Crystal & Space group & Case & lab value & Functional & Remark & Result \\
\hline
monoclinic Bi$_{3}$Mn$_{4}$ & C2/m & - & - & PET-OMat-S (machine-learned potential) & - & volume per atom 21.5 A^3/atom \\
rhombohedral Cu$_{4}$In$_{2}$Sn & R$\bar{3}$m & - & - & DFT (r2SCAN) & - & near-Fermi-level density of states (DOS, window half-width ≈ 0.2 eV) 0.301 states/eV per atom \\
RaAg2SiS4 & I222 & - & - & DFT-PBEsol & - & volume per atom 23.1 A^3/atom \\
LaFeO3 & Imma & - & LaFeO3 (Pnma): ordered moment 4.6 μB (for Fe) & vdW-DF2 & - & near-Fermi-level density of states (DOS, window half-width ≈ 0.2 eV) 0.561 states/eV per atom; spin polarization P close to the Fermi level -50.90 %; largest on-site spin moment 3.184 Bohr magnetons \\
tetragonal Ga$_{2}$PtSnSr & I4mm & at 10 GPa & - & DFT (r2SCAN) & - & near-Fermi-level density of states (DOS, window half-width ≈ 0.2 eV) 0.342 states/eV per atom \\
trigonal KScSe$_{2}$ & P3m1 & - & - & hybrid DFT (HSE06) & doubtful: it includes the strain energy of another functional's geometry & ΔE$_{f}$ -1.73 eV per atom \\
monoclinic ordered ZnSn$_{0.75}$Si$_{0.25}$As$_{2}$ & C2 & - & - & DFT (r2SCAN) & - & ΔE$_{f}$ -0.23 eV per atom \\
orthorhombic CuFe$_{8}$Pt & Cmmm & - & - & PET-OMat-S (machine-learned potential) & without LO-TO splitting & top zone-centre optical mode 291 cm^-1 \\
trigonal Cd$_{2}$Mg$_{3}$Te$_{6}$Zn & P3m1 & - & - & M06-SX & - & computed band-gap energy 2.10 eV \\
monoclinic C$_{8}$H$_{32}$B$_{6}$CrO$_{2}$ & P2$_{1}$/c & - & - & r²SCAN+SOC & not the ground state; doubtful: the run may have ended in a false, metastable or unconverged electronic or spin state & largest on-site spin moment 1.989 Bohr magnetons; highest atom-resolved orbital moment m$_{L}$ in absolute value 0.009 Bohr magnetons \\
TiW2Mo4Al & R3m & R3m order with 75% unlike pairs & - & optB88-vdW & - & near-Fermi-level density of states (DOS, window half-width ≈ 0.4 eV) 0.849 states/eV per atom \\
monoclinic Al$_{6}$As$_{6}$BiIn$_{2}$Sb & Cm & +4.5% shear strain between [100] and [010] & - & hybrid DFT (HSE06) & - & average nearest-neighbor distance ⟨d$_{NN}$⟩ 2.513 Å; shortest As nearest-neighbour distance 2.452 Å; maximum distance from As to its first-shell neighbors 2.652 Å \\
langasite-type Al$_{3}$Ca$_{3}$O$_{14}$Si$_{2}$Ta & - & - & - & DFT-PBEsol & - & lowest zone-centre optic mode frequency (negative when imaginary) 67.84 cm^-1; mean clamped-ion dielectric constant 3.330; mean long-wavelength refractive index 1.825; double refraction (n$_{e}$ − n$_{o}$) 0.052 \\
rhombohedral Hf$_{2}$Ni$_{3}$V & R$\bar{3}$m & - & - & DFT (r2SCAN) & - & computed band-gap energy 0.00 eV \\
tetragonal Cd$_{3}$PbS$_{3}$Se & P4/mmm & - & - & DFT (r2SCAN) & - & D$_{calc}$ 6.593 g/cm3; average nearest-neighbor distance ⟨d$_{NN}$⟩ 2.817 Å; unit-cell parameter a 5.633 Å; unit cell dimension c 5.712 Å; average distance from the Pb site to its 6 nearest neighbors 2.830 Å \\
trigonal Mg$_{3}$Pb$_{3}$Se$_{5}$Te & P3m1 & - & - & DFT (r2SCAN) & - & D$_{calc}$ 5.122 g/cm3; average nearest-neighbor distance ⟨d$_{NN}$⟩ 2.718 Å; unit-cell parameter a 4.317 Å; unit cell dimension c 24.45 Å; average distance from the Pb site to its 4 nearest neighbors 3.022 Å \\
cubic CrRb$_{3}$Te$_{4}$ & I$\bar{4}$3m & -0.5% biaxial strain in the (001) plane & - & SOGGA & - & computed band-gap energy 0.00 eV \\
C4H5N3O5 & P-1 & - & - & HSE06+D3(BJ) & - & computed band-gap energy 3.85 eV \\
orthorhombic Co$_{3}$Fe$_{3}$Pt$_{2}$ & Fmmm & -1.5% biaxial strain in the (010) plane & - & hybrid DFT (HSE06) & doubtful: the cells may be in different spin or electronic states, so their differences needn't come from the stated change & near-Fermi-level density of states (DOS, window half-width ≈ 0.2 eV) 0.345 states/eV per atom; spin polarization P close to the Fermi level -55.39 %; largest on-site spin moment 3.363 Bohr magnetons \\
rhombohedral Co$_{5}$Mn$_{2}$ & R$\bar{3}$m & - & - & SevenNet-0 (machine-learned potential) & - & volume per atom 10.8 A^3/atom \\
CaEuFe4Si4 & Cmmm & - & - & hybrid DFT (HSE06) & - & total magnetic moment per atom 1.83 μB per atom \\
RbKCl2F12 & R-3 & - & - & DFT-PBEsol & - & volume per atom 15.0 A^3/atom \\
hexagonal GeMn$_{2}$Rh$_{3}$ & P6$_{3}$/mmc & - & - & DFT-PBEsol & not the ground state & aggregate shear-wave velocity V$_{S}$ 2.528 km/s; elastic-constant Debye temperature T$_{D}$ 345.8 K \\
Hg2Be2SeTe3 & P3m1 & +0.8% biaxial strain in the (10-10) plane & - & r²SCAN-L & - & volume per atom 27.9 A^3/atom \\